First-principles data

crystal	symmetry	case	method	remark	result	experiment
GeTe	Ibam	sheet, 1 layer	GLLB-SC	-	theoretical VBM–CBM gap 0.40 eV	bulk GeTe (amorphous): optical gap = 0.5 eV (300 K, photon energy where absorption coefficient is 100 cm-1, optical absorption)
copper tin oxide (CuSnO₂)	P4/nmm, #129	-	DFT-PBEsol	-	volume per atom 15.8 Å³ per atom	-
hafnium zirconium titanium nitride (HfZrTiN₃)	P3m1, #156	neutral Hf vacancy (V_{Hf}), 24 atoms per supercell	AM05	-	density of states N(E) averaged over approximately EF ± 0.4 eV 0.311 states/eV per atom	-
Ge3Si5	R3m	Sb substituting for Si (site 2 of 5), 1 in 20	DFT-PBEsol	-	energy of substitution 0.89 eV	-
1T-TiS₂	-	neutral S vacancy (V_{S}), 27-atom cell, Ti-rich growth conditions	SevenNet-0 (machine-learned potential)	doubtful: it includes the strain energy of another functional's geometry	energy of formation -0.68 eV	-
barium europium oxide (Ba₃EuO₄)	Pm3̄m, #221	-	MACE-MPA-0 (machine-learned potential)	doubtful: the cell and its end members may not have kept one structure	enthalpy of mixing ΔH_mix from the Fm3̄m end members EuO and BaO 63.40 meV per atom	-
In2AlSb3	I-4m2	(100) surface, 6.9 Å film	PET-OMAD-S (machine-learned potential)	-	specific surface energy 0.49 J m-2	-
D019 Ti₃Sn	P6₃/mmc, #194	(0001) surface, film thickness 7.0 Å	DFT-PBE	doubtful: it includes the strain energy of another functional's geometry	specific surface energy 1.60 J m-2	-
titanium sulfide (TiS)	P6₃/mmc, #194	(101̄0) surface, film thickness 11.1 Å	DFT-PBEsol	-	E_vac − EF 4.02 eV	-
HfGa2-type TiAl₂	-	-	DFT-PBE	-	density of states N(E) averaged over approximately EF ± 0.4 eV 0.463 states/eV per atom	-
Si₄Ge₃C	P4̄3m, #215	Al-on-Si substitution (Al_{Si}), on 1 of 16 sublattice sites	DFT (LDA)	doubtful: it includes the strain energy of another functional's geometry	energy of substitution 0.03 eV	-
tin cadmium zinc oxide (Sn₂CdZnO₄)	P4/mmm, #123	-	DFT-PBEsol	-	density 7.205 g/cc; avg. NN distance rNN 2.376 Å; cell parameter a 4.820 Å; c-axis lattice parameter 4.753 Å; Sn–neighbour distance averaged over the 6 closest atoms 2.399 Å	-
TiNbCN	I-4m2	B substituting for N (next to 4 Nb and 2 Ti), 12.5% B	MS2	-	density of states N(E) averaged over approximately EF ± 0.4 eV 0.329 states/eV per atom	-
In₃P₂As	Imm2, #44	(010) surface, film thickness 6.4 Å	DFT-PBE	-	avg. NN distance rNN 2.579 Å; slab thickness d between the centres of the outermost atoms 4.705 Å; minimum atomic pair distance r_min 2.546 Å	-
Pd6ZnPb	P4/mmm	Al substituting for Pb, 1 in 4	DFT-r2SCAN	-	energy of substitution -1.29 eV	-
Mo₄S₅SeTe₂	Cm, #8	-	r²SCAN+D3(BJ)	-	me* 0.61 m₀	-
rhombohedral Sb	R3̄m, #166	(112̄0) surface, film thickness 6.5 Å	DFT-PBE	doubtful: the gap is so narrow that the bands may be crossed or inverted	theoretical VBM–CBM gap 0.08 eV	bulk Sb (amorphous): band gap = 0.1 eV
Co-Cu compound CoCu₃	Cmcm, #63	(001) surface, film thickness 7.0 Å	DFT-PBE	-	density of states N(E) averaged over approximately EF ± 0.2 eV 0.826 states/eV per atom; spin polarisation near the Fermi level -67.64 %; largest atomic spin magnetic moment 1.732 μB	-
orthorhombic tridymite (SiO₂)	C222₁, #20	(110) surface, film thickness 4.3 Å	HSE06@PBE	-	conduction band minimum below the vacuum level 2.41 eV	SiO2 (amorphous): electron affinity = 0.9 eV (298 K)
Ge₂SeTe	Cm, #8	(010) surface, film thickness 8.1 Å	DFT-HSE06	-	theoretical VBM–CBM gap 1.26 eV	-
cobalt palladium germanide (Co₃PdGe₄)	C2/m, #12	(100) surface, film thickness 11.6 Å	DFT-PBE	-	E_vac − EF 4.57 eV	-
Rb₂ClI	P4/mmm, #123	(110) surface, film thickness 5.8 Å	DFT-PBEsol	-	specific surface energy 0.14 J m-2	-
Sb₂S₃	-	2D sheet	DFT-PBE	-	valence band maximum below the vacuum level 6.06 eV	-
Ge₂SbGaTe₅	P3m1, #156	-	DFT (LDA)	-	density of states N(E) averaged over approximately EF ± 0.4 eV 0.338 states/eV per atom	-